At the PET-OMat-S (machine-learned potential) level, GdC₂ [C2/m, no. 12] shows an atomic volume of 13.8 A^3/atom. At the r²SCAN+D3(BJ) level, PdCu₂Zn₂ [R-3m, no. 166] shows an atomic volume of 12.7 A^3/atom. According to DFT (PBEsol), Mn₄FeRu₃Ni₄Ga₄ [P-43m, no. 215] (+0.75% axial strain in the [111] direction) has an atomic volume of 12.2 A^3/atom. According to PET-OMAD-S (machine-learned potential), ordered Mg₀.₂₅Cd₀.₂₅Zn₀.₅S [R3m, no. 160] has a ΔHf of -0.90 eV per atom. At the DFT (PBEsol) level, Cu₂SiSe₃ [P2₁/c, no. 14] (+1.5% (001) biaxial strain) shows a me* of 0.12 m0. According to HSE06+D3, BiSeCl [P2₁/m, no. 11] has a computed bandgap of 1.82 eV. According to r²SCAN+D3(BJ), Bi₄Sb₂S₉ [Cm, no. 8] has a me* of 0.23 m0. According to PET-OMAD-S (machine-learned potential), cubic perovskite BaBiO₃ (at 2 gigapascals) has a speed of sound (longitudinal, polycrystalline) of 5.023 km/s, an aggregate shear-wave velocity VS of 2.748 km/s and a Debye temperature from elastic wave velocities of 360.1 K. At the MACE-MPA-0 (machine-learned potential) level, Ca3La6BC2Pb3 [C2/m] shows a lowest zone-centre optic mode frequency (negative when imaginary) of 25.11 1/cm. At the r²SCAN-L level, Cs₂KYBr₆ [Fm-3m, no. 225] (remark: doubtful) shows a hole eff. mass (directional harmonic avg.) of 2.064 m0. According to DFT (r2SCAN), PdAgCuO₄ [Imma, no. 74] (-0.5% (001) biaxial strain) has a DOS near EF (about ±0.4 eV) of 0.429 states/eV per atom, an E_strain of 0.314 meV/atom and an average in-plane normal stress (+ tensile, − compressive) of -0.684 GPa. At the DFT (r2SCAN) level, V₅Pd [C2/m, no. 12] (-1.5% (001) biaxial strain) shows a lattice constant a of 9.282 Å, a cell length b of 2.997 Å, a lattice parameter c of 5.997 Å, a crystallographic density Dx of 7.556 g/cm^3, a mean nearest-neighbor separation of 2.541 Å and a minimum first-shell distance around Pd of 2.637 Å. According to hybrid DFT (HSE06), Pt₂CoAl₂ [I4/mmm, no. 139] (at the lattice parameters of Ru₂CoAl₂) has a total magnetic moment per atom of 0.51 μ_B/atom. At the HSE12s level, Ta₄Co₃Ni [Amm2, no. 38] shows a DOS near EF (about ±0.2 eV) of 0.597 states/eV per atom. At the PBEsol+D3(BJ) level, Li2GeTe3 [Cm] (Cm order) shows a hole eff. mass (directional harmonic avg.) of 0.733 m0. According to r²SCAN-L, HfSnS₂Te₂ [P-3m1, no. 164] (+1% (0001) biaxial strain) has a computed bandgap of 0.00 eV. At the SevenNet-0 (machine-learned potential) level, NaBeAs [P4/nmm, no. 129] (remark: without LO-TO splitting) shows a maximum zone-center phonon frequency (no LO-TO splitting) of 478 1/cm. At the r²SCANh level, Rb₄ZnCdPbSn [Cm, no. 8] shows a computed smallest direct gap of 1.021 eV. According to SevenNet-0 (machine-learned potential), Tl₂Cu₂SnSe₄ [C2/m, no. 12] has a ΔHf of -0.33 eV per atom. According to hybrid DFT (HSE06), AcLaTl₂Te₃Se [C2/m, no. 12] (ordered Cm structure with 42% unlike-atom pairs) has a crystallographic density Dx of 6.710 g/cm^3, a mean nearest-neighbor separation of 3.230 Å, a lattice constant a of 16.20 Å, a cell length b of 9.344 Å, a lattice parameter c of 9.754 Å and an interaxial angle β in the conventional cell of 124.0 degrees. According to hybrid DFT (HSE06), MgCdZn₄O₆ [P3, no. 143] has an atomic volume of 12.6 A^3/atom. According to BEEF-vdW, In₃GaAs₃Bi [P4/mmm, no. 123] has a DOS near EF (about ±0.2 eV) of 0.581 states/eV per atom. According to DFT (r2SCAN), GaAl₂N₂As [P3m1, no. 156] (+1.5% equibiaxial strain in (10-10), other strain components zero) has a DOS near EF (about ±0.4 eV) of 0.113 states/eV per atom, an E_strain of 5.625 meV/atom and an average in-plane normal stress (+ tensile, − compressive) of 4.364 GPa. At the optB88-vdW level, PbHOBr [P6₃mc, no. 186] shows a stiffness matrix element C33 of 64.96 GPa, a stiffness matrix element C44 of 10.64 GPa, a Poisson's ratio from the Hill-averaged bulk and shear moduli of 0.380, a speed of sound (longitudinal, polycrystalline) of 2.962 km/s, an aggregate shear-wave velocity VS of 1.304 km/s and a Debye temperature from elastic wave velocities of 159.7 K.